Computed values

r²SCAN run on Co3Ga2Ge [Cmmm, no. 65] finished: shear modulus = 79 GPa, Young's modulus = 208 GPa
GGA-PBEsol run on Ru5Si3 [Pbam, no. 55] finished: shear modulus = 124 GPa, Young's modulus = 324 GPa
r²SCAN run on Ba2LuO4 [I4/mmm, no. 139] finished: shear modulus = 47 GPa, Young's modulus = 122 GPa
r²SCAN run on Mg7Ga [P-6m2] finished: shear modulus = 20 GPa, Young's modulus = 52 GPa
r²SCAN run on famatinite-type Ga3AlAs4 finished: shear modulus = 47 GPa, Young's modulus = 116 GPa
r²SCAN run on Mn6Fe7 [C2/m, no. 12] finished: shear modulus = 76 GPa, Young's modulus = 184 GPa
r²SCAN run on Ti3Si [P42/n] finished: shear modulus = 72 GPa, Young's modulus = 182 GPa
r2SCAN+rVV10 run on Y5Ag2Bi [I4/mcm, no. 140] finished: shear modulus = 23 GPa, Young's modulus = 62 GPa
r²SCAN run on HfCrGe2 [Pbam, no. 55] finished: shear modulus = 90 GPa, Young's modulus = 212 GPa
r²SCAN run on Pd5HgSb [P4/mmm] finished: shear modulus = 41 GPa, Young's modulus = 111 GPa
GGA-PBEsol run on NiAs-type PdTe finished: shear modulus = 23 GPa, Young's modulus = 65 GPa
r²SCAN run on SrRu2O8 [R-3, no. 148] finished: shear modulus = 14 GPa, Young's modulus = 34 GPa
r²SCAN run on CrAl3 [I4/mmm, no. 139] finished: shear modulus = 90 GPa, Young's modulus = 208 GPa
r²SCAN run on MnIn31O32 [I4mm, no. 107] finished: shear modulus = 28 GPa, Young's modulus = 75 GPa
r2SCAN+U+rVV10 run on Sr7Mn4O15 [P21/c] finished: shear modulus = 69 GPa, Young's modulus = 175 GPa
r²SCAN run on Sc4Ni3Rh [Pmmm, no. 47] finished: shear modulus = 51 GPa, Young's modulus = 134 GPa
r²SCAN run on Co4Au5 [I4/mmm, no. 139] finished: shear modulus = 40 GPa, Young's modulus = 110 GPa
r2SCAN+rVV10 run on Ge3TeSe2 [C2/m, no. 12] finished: shear modulus = 19 GPa, Young's modulus = 47 GPa
r²SCAN run on Sc5Te2 [Cmcm, no. 63] finished: shear modulus = 33 GPa, Young's modulus = 85 GPa
r2SCAN+rVV10 run on As4S3 [R-3m, no. 166] finished: shear modulus = 23 GPa, Young's modulus = 56 GPa
r2SCAN+rVV10 run on KDySe2 [R-3m, no. 166] finished: shear modulus = 28 GPa, Young's modulus = 69 GPa
r²SCAN run on Lu16Bi15IrO48 [R3, no. 146] finished: shear modulus = 44 GPa, Young's modulus = 114 GPa
r2SCAN+rVV10 run on HgZr(AsO4)2 [C2/m, no. 12] finished: shear modulus = 30 GPa, Young's modulus = 74 GPa
r²SCAN run on Hf3MnRu4 [P4/mmm, no. 123] finished: shear modulus = 95 GPa, Young's modulus = 246 GPa